First-principles data

crystal, space group, system, theory, remark, result
cubic TiScO3, No. 221, -, PET-OMat-S (machine-learned potential), -, modulus of rigidity (Hill average) 54.14 GPa; modulus of elasticity (Hill average) 148.5 GPa; C11 351.5 GPa; C12 112.3 GPa; C44 29.78 GPa; Poisson's ratio from the Hill-averaged bulk and shear moduli 0.371
tetragonal ZnScAlTe4, No. 82, -, PET-OMAD-S (machine-learned potential), -, modulus of rigidity (Hill average) 8.44 GPa; modulus of elasticity (Hill average) 22.77 GPa; C11 34.03 GPa; C12 16.70 GPa; C13 23.47 GPa; C33 32.96 GPa
NbMoRuNi, F-43m, -, PET-OMat-S (machine-learned potential), -, modulus of rigidity (Hill average) 35.83 GPa; modulus of elasticity (Hill average) 101.7 GPa; C11 213.9 GPa; C12 209.1 GPa; C44 108.1 GPa; Poisson's ratio from the Hill-averaged bulk and shear moduli 0.420
orthorhombic InRuGa, No. 63, -, PET-OMat-S (machine-learned potential), -, modulus of rigidity (Hill average) 43.15 GPa; modulus of elasticity (Hill average) 111.7 GPa; Poisson's ratio from the Hill-averaged bulk and shear moduli 0.294; longitudinal wave speed c_L in a polycrystal 4.011 km/s; polycrystalline shear wave velocity 2.166 km/s; Debye temperature Θ_D from the average sound velocity 278.9 K
tetragonal Nb2MoPt, No. 123, -, PET-MAD-S 1.6 (machine-learned potential), -, modulus of rigidity (Hill average) 60.80 GPa; modulus of elasticity (Hill average) 164.4 GPa; C11 268.3 GPa; C12 140.3 GPa; C13 145.4 GPa; C33 272.0 GPa
trigonal Fe3Co3Cu4, No. 156, -, EAM (force field), -, modulus of rigidity (Hill average) 43.08 GPa; modulus of elasticity (Hill average) 117.4 GPa; C11 209.8 GPa; C12 139.9 GPa; C13 80.01 GPa; C33 268.1 GPa
cubic MnCo7, No. 225, -, MEAM (force field), -, modulus of rigidity (Hill average) 80.26 GPa; modulus of elasticity (Hill average) 211.5 GPa; C11 271.3 GPa; C12 153.9 GPa; C44 98.99 GPa; Poisson's ratio from the Hill-averaged bulk and shear moduli 0.317
Y2Pd3ZnSi4, P-4m2, -, PET-OMAD-S (machine-learned potential), -, modulus of rigidity (Hill average) 39.82 GPa; modulus of elasticity (Hill average) 108.1 GPa; C11 168.2 GPa; C12 85.25 GPa; C13 116.5 GPa; C33 166.6 GPa
Al8P5As3, Amm2, on the lattice of Al8P5Sb3, PET-OMat-S (machine-learned potential), -, modulus of rigidity (Hill average) 41.87 GPa; modulus of elasticity (Hill average) 97.67 GPa; Poisson's ratio from the Hill-averaged bulk and shear moduli 0.167; longitudinal wave speed c_L in a polycrystal 6.373 km/s; polycrystalline shear wave velocity 4.031 km/s; Debye temperature Θ_D from the average sound velocity 457.8 K
rhombohedral BiCsSe2, No. 166, constrained to the SmCsSe2 lattice, PET-OMat-S (machine-learned potential), -, modulus of rigidity (Hill average) 15.51 GPa; modulus of elasticity (Hill average) 40.18 GPa; C11 56.87 GPa; C12 16.09 GPa; C13 23.80 GPa; C33 53.43 GPa
rhombohedral Be2Zn3Se2Te3, No. 160, -, PET-OMat-S (machine-learned potential), -, modulus of rigidity (Hill average) 28.27 GPa; modulus of elasticity (Hill average) 71.74 GPa; C11 90.81 GPa; C12 33.07 GPa; C13 27.63 GPa; C33 107.8 GPa
rhombohedral Ru2Co4Cu, No. 160, -, MACE-MPA-0 (machine-learned potential), -, modulus of rigidity (Hill average) 104.6 GPa; modulus of elasticity (Hill average) 269.1 GPa; C11 391.4 GPa; C12 152.1 GPa; C13 111.2 GPa; C33 368.2 GPa
trigonal Y3TiSn2N2, No. 156, -, PET-OMat-S (machine-learned potential), -, modulus of rigidity (Hill average) 59.22 GPa; modulus of elasticity (Hill average) 147.5 GPa; C11 168.1 GPa; C12 57.49 GPa; C13 57.96 GPa; C33 186.5 GPa
rhombohedral ordered In0.125Ga0.375Al0.5As, No. 160, -, MACE-MPA-0+D3(BJ) (machine-learned potential), -, modulus of rigidity (Hill average) 32.99 GPa; modulus of elasticity (Hill average) 86.75 GPa; C11 133.1 GPa; C12 56.70 GPa; C13 45.55 GPa; C33 140.7 GPa
tetragonal ordered SnS0.25Se0.5Te0.25, No. 123, constrained to the Pb4SSe2Te lattice, SG4, -, modulus of rigidity (Hill average) 13.15 GPa; modulus of elasticity (Hill average) 35.36 GPa; C11 70.16 GPa; C12 39.74 GPa; C13 5.75 GPa; C33 98.02 GPa
tetragonal ZnTaNi2, No. 123, -, SevenNet-l3i5 (machine-learned potential), -, modulus of rigidity (Hill average) 42.19 GPa; modulus of elasticity (Hill average) 117.6 GPa; C11 223.8 GPa; C12 153.2 GPa; C13 172.3 GPa; C33 228.6 GPa
rhombohedral Al3SbO7, No. 160, constrained to the Al3PO7 lattice, MACE-MPA-0 (machine-learned potential), -, modulus of rigidity (Hill average) 59.52 GPa; modulus of elasticity (Hill average) 159.8 GPa; C11 294.8 GPa; C12 181.8 GPa; C13 144.2 GPa; C33 150.9 GPa
monoclinic Sr2GeO2S2, No. 12, -, DFT-r2SCAN, -, modulus of rigidity (Hill average) 38.36 GPa; modulus of elasticity (Hill average) 97.64 GPa; Poisson's ratio from the Hill-averaged bulk and shear moduli 0.273; longitudinal wave speed c_L in a polycrystal 5.276 km/s; polycrystalline shear wave velocity 2.949 km/s
tetragonal Mn3FeCo4, No. 123, -, DFT-PBEsol, -, modulus of rigidity (Hill average) 115.7 GPa; modulus of elasticity (Hill average) 295.4 GPa; C11 335.7 GPa; C12 163.2 GPa; C13 162.7 GPa; C33 334.3 GPa
Mn3Co4Al, Cmmm, Cmmm order with 42% unlike pairs, PET-OMat-S (machine-learned potential), -, modulus of rigidity (Hill average) 94.52 GPa; modulus of elasticity (Hill average) 244.9 GPa; maximum phonon frequency at Γ (simulation cell) 358.2 1/cm; energy per atom referenced to the I4/mmm atomic arrangement 3.489 meV per atom; Poisson's ratio from the Hill-averaged bulk and shear moduli 0.296; longitudinal wave speed c_L in a polycrystal 6.500 km/s
trigonal ordered Pb2MgSe2.5Te0.5, No. 164, constrained to the Pb4Cd2Se5Te lattice, DFT-r2SCAN, -, modulus of rigidity (Hill average) 26.86 GPa; modulus of elasticity (Hill average) 67.97 GPa; C11 77.67 GPa; C12 31.21 GPa; C13 34.10 GPa
tetragonal V5Al4, No. 139, -, MACE-MPA-0 (machine-learned potential), -, modulus of rigidity (Hill average) 53.21 GPa; modulus of elasticity (Hill average) 138.6 GPa; C11 193.4 GPa; C12 80.48 GPa; C13 102.8 GPa; C33 119.7 GPa
Y4HfNi5, P4/mmm, -, MACE-MPA-0 (machine-learned potential), -, modulus of rigidity (Hill average) 28.70 GPa; modulus of elasticity (Hill average) 77.32 GPa; C11 143.6 GPa; C12 60.22 GPa; C13 53.14 GPa; C33 139.3 GPa
cubic RuPdP, No. 216, -, PET-OMat-S (machine-learned potential), -, modulus of rigidity (Hill average) 80.03 GPa; modulus of elasticity (Hill average) 212.5 GPa; C11 415.2 GPa; C12 100.5 GPa; C44 49.05 GPa; Poisson's ratio from the Hill-averaged bulk and shear moduli 0.328
SrMg5Bi4, P-3m1, -, SevenNet-l3i5 (machine-learned potential), -, modulus of rigidity (Hill average) 6.49 GPa; modulus of elasticity (Hill average) 18.34 GPa; C11 43.59 GPa; C12 34.05 GPa; C13 26.97 GPa; C33 50.68 GPa
hexagonal NaTaO2, No. 194, -, DFT (LDA), -, modulus of rigidity (Hill average) 122.6 GPa; modulus of elasticity (Hill average) 299.4 GPa; C11 437.1 GPa; C12 121.0 GPa; C13 68.33 GPa
trigonal magnesium metaphosphate, No. 162, constrained to the MgAs2O6 lattice, MACE-MPA-0 (machine-learned potential), -, modulus of rigidity (Hill average) 58.50 GPa; modulus of elasticity (Hill average) 136.5 GPa; C11 214.7 GPa; C12 69.84 GPa; C13 -6.20 GPa; C33 121.6 GPa
hexagonal CeSeF, No. 194, -, SevenNet-l3i5 (machine-learned potential), -, modulus of rigidity (Hill average) 39.66 GPa; modulus of elasticity (Hill average) 100.7 GPa; C11 147.5 GPa; C12 75.49 GPa; C13 32.65 GPa; C33 104.8 GPa
tetragonal Ta8Ge, No. 139, -, PET-OMat-S (machine-learned potential), -, modulus of rigidity (Hill average) 48.04 GPa; modulus of elasticity (Hill average) 132.3 GPa; C11 220.7 GPa; C12 181.1 GPa; C13 143.9 GPa; C33 239.7 GPa
monoclinic TaNbAsBi, No. 8, -, PET-MAD-S 1.6 (machine-learned potential), -, modulus of rigidity (Hill average) 78.99 GPa; modulus of elasticity (Hill average) 198.1 GPa; Poisson's ratio from the Hill-averaged bulk and shear moduli 0.254; longitudinal wave speed c_L in a polycrystal 4.553 km/s; polycrystalline shear wave velocity 2.614 km/s; Debye temperature Θ_D from the average sound velocity 318.3 K
trigonal GaSc3N3As, No. 156, -, SevenNet-l3i5 (machine-learned potential), doubtful: it relaxed to a cell whose proportions differ from the given one's by over 8%, modulus of rigidity (Hill average) 16.60 GPa; modulus of elasticity (Hill average) 47.43 GPa; C11 152.8 GPa; C12 81.79 GPa; C13 92.81 GPa; C33 156.7 GPa
tetragonal CaCoNiGa2, No. 131, -, MACE-MPA-0 (machine-learned potential), -, modulus of rigidity (Hill average) 29.35 GPa; modulus of elasticity (Hill average) 77.17 GPa; C11 109.7 GPa; C12 35.50 GPa; C13 57.82 GPa; C33 105.8 GPa